Simulation summary

Q: What does PBEsol on rescaled r2SCAN geometries give for F bound to the Al vacancy in titanium aluminide in P4/mmm (nearest neighbors of F: 4 Ti) (remark: not checked against measurements; run without spin, though r2SCAN would give the crystal moments)?
A: The binding energy of interstitial F to the vacancy (positive if they attract, without zero-point energy) is 1.98 eV and the binding energy of interstitial F to the vacancy (positive if they attract, with zero-point energy from r2SCAN) is 1.98 eV.

Q: What does RPBE on rescaled r2SCAN geometries give for F bound to the Al vacancy in Ru2Al3 in I4/mmm (minimum-energy V_Al site, local environment of F: 4 Al, 1 Ru) (remark: not checked against measurements)?
A: The binding energy of interstitial F to the vacancy (positive if they attract, without zero-point energy) is 1.65 eV and the binding energy of interstitial F to the vacancy (positive if they attract, with zero-point energy from r2SCAN) is 1.67 eV.

Q: What does r2SCAN give for F bound to the Ta vacancy in ditantalum nitride in P-31m (3 Ta and 3 N around the fluorine atom) (remark: not checked against measurements)?
A: The binding energy of interstitial F to the vacancy (positive if they attract, without zero-point energy) is 2.51 eV and the binding energy of interstitial F to the vacancy (positive if they attract, with zero-point energy) is 2.54 eV.

Task: estimate the r2SCAN result for F bound to the Al vacancy in titanium trialuminide in I4/mmm (lowest-energy Al site, F coordinated by 2 Ti and 2 Al) (remark: not checked against measurements).
Answer: binding energy of interstitial F to the vacancy (positive if they attract, without zero-point energy) 1.79 eV and binding energy of interstitial F to the vacancy (positive if they attract, with zero-point energy) 1.81 eV

Q: What does RPBE on rescaled r2SCAN geometries give for F bound to the Si vacancy in tantalum disilicide in P6_222 (1 Si and 1 Ta around the fluorine atom) (remark: not checked against measurements)?
A: The binding energy of interstitial F to the vacancy (positive if they attract, without zero-point energy) is 2.62 eV and the binding energy of interstitial F to the vacancy (positive if they attract, with zero-point energy from r2SCAN) is 2.65 eV.

Task: estimate the RPBE on rescaled r2SCAN geometries result for F bound to the N vacancy in tungsten mononitride in Pm-3m (4 W and 8 N around the fluorine atom) (remark: not checked against measurements; the lowest interstitial has a host atom off its site, which may take a high barrier to reach; in the undisturbed crystal it would dissolve less, bind to vacancies much more strongly and perhaps move faster).
Answer: binding energy of interstitial F to the vacancy (positive if they attract, without zero-point energy) 3.32 eV and binding energy of interstitial F to the vacancy (positive if they attract, with zero-point energy from r2SCAN) 3.32 eV

Q: What does r2SCAN give for one fluorine atom captured by a single vacancy in copper in Fm-3m (nearest neighbors of F: 12 Cu) (remark: not checked against measurements; it has a very soft mode at the vacancy, so its vibrations are rough)?
A: The binding energy of interstitial F to the vacancy (positive if they attract, with zero-point energy) is 2.12 eV.

Q: What does RPBE on rescaled r2SCAN geometries give for one fluorine atom captured by a single vacancy in platinum in Fm-3m (nearest neighbors of F: 12 Pt) (remark: not checked against measurements; run without spin, though r2SCAN would give the crystal moments)?
A: The binding energy of interstitial F to the vacancy (positive if they attract, without zero-point energy) is 2.49 eV and the binding energy of interstitial F to the vacancy (positive if they attract, with zero-point energy from r2SCAN) is 2.53 eV.

Task: estimate the PBEsol on rescaled r2SCAN geometries result for one fluorine atom captured by a single vacancy in silver in Fm-3m (nearest neighbors of F: 12 Ag) (remark: not checked against measurements; it has a very soft mode at the vacancy, so its vibrations are rough).
Answer: binding energy of interstitial F to the vacancy (positive if they attract, with zero-point energy from r2SCAN) 1.64 eV

Q: What does r2SCAN+rVV10 on rescaled r2SCAN geometries give for F trapped at a vacancy of Nb in NbAl3 in I4/mmm (F next to 2 Al) (remark: not checked against measurements)?
A: The binding energy of interstitial F to the vacancy (positive if they attract, without zero-point energy) is 2.40 eV and the binding energy of interstitial F to the vacancy (positive if they attract, with zero-point energy from r2SCAN) is 2.42 eV.

Task: estimate the RPBE on rescaled r2SCAN geometries result for one fluorine atom captured by a single vacancy in tantalum in Im-3m (nearest neighbors of F: 5 Ta) (remark: not checked against measurements).
Answer: binding energy of interstitial F to the vacancy (positive if they attract, without zero-point energy) 1.96 eV and binding energy of interstitial F to the vacancy (positive if they attract, with zero-point energy from r2SCAN) 1.97 eV

Task: estimate the r2SCAN result for F bound to the Al vacancy in trinickel aluminide in Pm-3m (1 Al and 2 Ni around F, with one Ni hop giving V_Ni + Ni_Al) (remark: not checked against measurements; run without spin, though r2SCAN would give the crystal moments).
Answer: binding energy of interstitial F to the vacancy (positive if they attract, without zero-point energy) 2.43 eV and binding energy of interstitial F to the vacancy (positive if they attract, with zero-point energy) 2.47 eV

Q: What does r2SCAN+rVV10 on rescaled r2SCAN geometries give for F trapped at a vacancy of Os in OsAl in Pm-3m (F next to 2 Al) (remark: not checked against measurements)?
A: The binding energy of interstitial F to the vacancy (positive if they attract, without zero-point energy) is 3.28 eV and the binding energy of interstitial F to the vacancy (positive if they attract, with zero-point energy from r2SCAN) is 3.31 eV.

Q: What does r2SCAN give for F trapped at a vacancy of O in IrO2 in P42/mnm (F next to 3 Ir and 1 O) (remark: not checked against measurements)?
A: The binding energy of interstitial F to the vacancy (positive if they attract, without zero-point energy) is 5.44 eV and the binding energy of interstitial F to the vacancy (positive if they attract, with zero-point energy) is 5.45 eV.

Task: estimate the RPBE on rescaled r2SCAN geometries result for F bound to the N vacancy in zirconium nitride in Fm-3m (nearest neighbors of F: 6 Zr) (remark: not checked against measurements).
Answer: binding energy of interstitial F to the vacancy (positive if they attract, without zero-point energy) 3.01 eV and binding energy of interstitial F to the vacancy (positive if they attract, with zero-point energy from r2SCAN) 3.06 eV

Task: estimate the RPBE on rescaled r2SCAN geometries result for one fluorine atom captured by a single vacancy in tungsten in Im-3m (nearest neighbors of F: 5 W) (remark: not checked against measurements).
Answer: binding energy of interstitial F to the vacancy (positive if they attract, without zero-point energy) 4.05 eV and binding energy of interstitial F to the vacancy (positive if they attract, with zero-point energy from r2SCAN) 4.11 eV